Q: What does a collision-limit estimate on r2SCAN-D4//PBE0-D3(BJ) give for the gas-phase reaction MnCl(CO)5 → Mn(CO)5 + Cl (remark: not checked against measurements)?
A: The log10 of an upper bound on the high-pressure rate constant in s⁻¹ (200 °C) is -15.8, the log10 of an upper bound on the high-pressure rate constant in s⁻¹ (300 °C) is -10.0 and the log10 of an upper bound on the high-pressure rate constant in s⁻¹ (400 °C) is -6.0.

Q: What does a collision-limit estimate on ωB97M(2)//PBE0-D3(BJ) give for the gas-phase reaction Nb(NtBu)H3 → Nb(NtBu)H2 + H (remark: not checked against measurements)?
A: The log10 of an upper bound on the high-pressure rate constant in s⁻¹ (200 °C) is -16.0, the log10 of an upper bound on the high-pressure rate constant in s⁻¹ (300 °C) is -10.2 and the log10 of an upper bound on the high-pressure rate constant in s⁻¹ (400 °C) is -6.1.

Task: estimate the a collision-limit estimate on r2SCAN-D4//PBE0-D3(BJ) result for the gas-phase reaction PCl → P + Cl (remark: not checked against measurements).
Answer: log10 of an upper bound on the high-pressure rate constant in s⁻¹ (200 °C) -23.0, log10 of an upper bound on the high-pressure rate constant in s⁻¹ (300 °C) -16.4 and log10 of an upper bound on the high-pressure rate constant in s⁻¹ (400 °C) -11.8

Task: estimate the a collision-limit estimate on CCSD(T)//PBE0-D3(BJ) result for the gas-phase reaction SiF3(NiPr2) → SiF3 + NiPr2 (remark: not checked against measurements).
Answer: log10 of an upper bound on the high-pressure rate constant in s⁻¹ (200 °C) -28.8, log10 of an upper bound on the high-pressure rate constant in s⁻¹ (300 °C) -20.3 and log10 of an upper bound on the high-pressure rate constant in s⁻¹ (400 °C) -14.4

Task: estimate the a collision-limit estimate on ωB97M(2)//PBE0-D3(BJ) result for the gas-phase reaction MoCp(CO)2(NO) → Mo(CO)2(NO) + Cp (remark: not checked against measurements; far from the other functionals).
Answer: log10 of an upper bound on the high-pressure rate constant in s⁻¹ (200 °C) -38.5, log10 of an upper bound on the high-pressure rate constant in s⁻¹ (300 °C) -28.1 and log10 of an upper bound on the high-pressure rate constant in s⁻¹ (400 °C) -20.8

Q: What does a collision-limit estimate on PBE0-D3(BJ) give for the gas-phase reaction SiF3(acac) → SiF3 + acac (acac: acetylacetonato) (remark: not checked against measurements)?
A: The log10 of an upper bound on the high-pressure rate constant in s⁻¹ (200 °C) is -28.6, the log10 of an upper bound on the high-pressure rate constant in s⁻¹ (300 °C) is -20.0 and the log10 of an upper bound on the high-pressure rate constant in s⁻¹ (400 °C) is -14.0.

Q: What does a collision-limit estimate on ωB97M-V//PBE0-D3(BJ) give for the gas-phase reaction Ga(triaz)3 → Ga(triaz)2 + triaz (triaz: 1,3-diisopropyltriazenido) (remark: not checked against measurements)?
A: The log10 of an upper bound on the high-pressure rate constant in s⁻¹ (200 °C) is -18.0, the log10 of an upper bound on the high-pressure rate constant in s⁻¹ (300 °C) is -11.0 and the log10 of an upper bound on the high-pressure rate constant in s⁻¹ (400 °C) is -6.0.

Task: estimate the a collision-limit estimate on ωB97M-V//PBE0-D3(BJ) result for the gas-phase reaction ZnH(SiH3) → Zn(SiH3) + H (remark: not checked against measurements).
Answer: log10 of an upper bound on the high-pressure rate constant in s⁻¹ (200 °C) -18.6, log10 of an upper bound on the high-pressure rate constant in s⁻¹ (300 °C) -12.4 and log10 of an upper bound on the high-pressure rate constant in s⁻¹ (400 °C) -8.1